## hexagonal C3 Pb1 Si2 in P6_3mc
GGA-PBEsol results
bulk modulus: 167 GPa